Computed values

AgZn2GaS4, slab model of the (100) surface, about 11 Å thick ({110} on the underlying tetragonal axes), with Te for the outermost S by SOGGA → electron affinity 4.2 eV
KNaZnSe2, slab model of the (001) surface, about 8 Å thick (on the ordered crystal's own axes), with Te for the outermost Se by DFT (LDA) → electron affinity 3.2 eV
FrZnI3 (010) (space group Cmc2_1), 14.7 Å film by HSEsol → electron affinity 2.6 eV
YGaI4 (space group C2/m), sheet, 3 layers by r2SCAN+rVV10 → electron affinity 3.9 eV
NaH2I (space group P2_1/m), two-dimensional structure, 2 layers by N12 → electron affinity 1.3 eV
AgInS2 (space group Pmn21), (100) surface, 6.2 Å film by DFT-PBEsol → electron affinity 4.5 eV
4H-lead(II) iodide (space group P6_3mc), two-dimensional structure, 2 layers by DFT (LDA) → electron affinity 4.3 eV
PbGe2Br6, neutral Br vacancy (next to 3 Ge) in a sheet, 27-atom cell by HISS → electron affinity 4.4 eV